| compound | symmetry | case | functional | result | expt. |
|---|---|---|---|---|---|
| Li3BO3 | P63/m, hexagonal | - | r2SCAN+rVV10 | ρ 2.25 g/cm^3; formation energy ΔEcp relative to the most competing phases 66 meV per atom; E_coh 5.19 eV/atom | - |
| pyrite-type NiS2 | - | spin-unpolarized | r2SCAN+rVV10 | ρ 4.71 g/cm^3; E_coh 4.04 eV/atom; electronic DOS g(EF) 0.715 per eV per atom | NiS2 (Pa-3): density = 4.45 g/cm³ (pycnometry) |
| CrUO5(SO4) | P-1 | - | r2SCAN+rVV10 | ρ 4.47 g/cm^3; formation energy ΔEcp relative to the most competing phases 30 meV per atom; E_coh 5.33 eV/atom | - |
| LuLaTe3 | Cmcm, orthorhombic | - | PBE | ρ 6.97 g/cm^3; formation energy ΔEcp relative to the most competing phases 5 meV per atom; E_coh 4.59 eV/atom | - |
| beta-AgI | - | - | r2SCAN+rVV10 | ρ 5.63 g/cm^3; formation energy ΔEcp relative to the most competing phases 22 meV per atom; E_coh 2.56 eV/atom | density = 5.7 g/cm³ (iodyrite); AgI (phase not stated): cohesive energy = 108.5 kcal/mol (298 K) |
| KIO3 | P1, triclinic | - | r2SCAN | ρ 4.01 g/cm^3; formation energy ΔEcp relative to the most competing phases -93 meV per atom; E_coh 3.13 eV/atom | density = 3.89 g/cm³ (298 K) |
| Zn3Ni2Ca | P6/mmm, hexagonal | - | r2SCAN | ρ 6.37 g/cm^3; formation energy ΔEcp relative to the most competing phases 19 meV per atom; E_coh 2.93 eV/atom; electronic DOS g(EF) 0.46 per eV per atom | - |
| ZrScLiTe4 | P3m1, trigonal | - | r2SCAN+rVV10 | ρ 5.61 g/cm^3; E_coh 4.32 eV/atom; electronic DOS g(EF) 0.269 per eV per atom | - |
| Pb3Ca | Pm-3m, cubic | - | PBE | ρ 8.99 g/cm^3; formation energy ΔEcp relative to the most competing phases -64 meV per atom; E_coh 3.02 eV/atom; electronic DOS g(EF) 0.30 per eV per atom | - |
| Rh2BaB2 | Fddd, orthorhombic | - | PBEsol | ρ 7.78 g/cm^3; electronic DOS g(EF) 0.25 per eV per atom | - |
| YHSe | R-3m | no spin | r2SCAN+rVV10 | ρ 4.26 g/cm^3; E_coh 4.45 eV/atom | - |
| PbLi2O3 | C2/c, monoclinic | - | r2SCAN+rVV10 | ρ 7.07 g/cm^3; formation energy ΔEcp relative to the most competing phases -44 meV per atom; E_coh 4.11 eV/atom | - |
| SnTiRh2 | I4/mmm, tetragonal | - | r2SCAN | ρ 9.96 g/cm^3; formation energy ΔEcp relative to the most competing phases -40 meV per atom; E_coh 5.49 eV/atom; electronic DOS g(EF) 0.38 per eV per atom | - |
| ordered W0.8Mo0.2C | C2, monoclinic | - | r2SCAN | ρ 14.23 g/cm^3; formation energy ΔEcp relative to the most competing phases 0 meV per atom; E_coh 7.73 eV/atom; electronic DOS g(EF) 0.15 per eV per atom | - |
| CaAuCl | R-3m | - | r2SCAN | ρ 5.56 g/cm^3; formation energy ΔEcp relative to the most competing phases 136 meV per atom; E_coh 3.88 eV/atom | - |
| InAcI | P-3m1, trigonal | - | vdW-DF-cx | ρ 6.78 g/cm^3; electronic DOS g(EF) 0.086 per eV per atom | - |
| Cd2GeO4 | Fddd, orthorhombic | - | r2SCAN | ρ 6.46 g/cm^3; formation energy ΔEcp relative to the most competing phases 7 meV per atom; E_coh 4.04 eV/atom | Cd2GeO4 (olivine, Pnma): density = 6.4 g/cm³ (direct density measurement) |
| Ni4KSe2 | Cmmm, orthorhombic | - | PBE | ρ 5.87 g/cm^3; formation energy ΔEcp relative to the most competing phases 58 meV per atom; E_coh 3.94 eV/atom; electronic DOS g(EF) 1.04 per eV per atom | - |
| Ag3Cs2TeBr3 | P21, monoclinic | - | r2SCAN | ρ 5.33 g/cm^3; formation energy ΔEcp relative to the most competing phases 26 meV per atom; E_coh 2.83 eV/atom | - |
| Rb3KNb4N8 | P212121 | - | r2SCAN | ρ 4.25 g/cm^3; formation energy ΔEcp relative to the most competing phases 0 meV per atom; E_coh 5.19 eV/atom | - |
| W5Ga2C4 | P-6m2 | - | r2SCAN | ρ 13.83 g/cm^3; formation energy ΔEcp relative to the most competing phases 58 meV per atom; E_coh 7.00 eV/atom; electronic DOS g(EF) 0.25 per eV per atom | - |
| Li2SiTe3 | Cmc21, orthorhombic | - | r2SCAN+rVV10 | ρ 4.00 g/cm^3; formation energy ΔEcp relative to the most competing phases 33 meV per atom; E_coh 3.20 eV/atom | - |
| NiCs2F6 | Fm-3m, cubic | - | r2SCAN | ρ 4.14 g/cm^3; formation energy ΔEcp relative to the most competing phases -119 meV per atom; E_coh 3.76 eV/atom | - |
| Be3Te2Cl2 | I-42d | - | r2SCAN+rVV10 | ρ 3.70 g/cm^3; formation energy ΔEcp relative to the most competing phases 55 meV per atom; E_coh 3.70 eV/atom | - |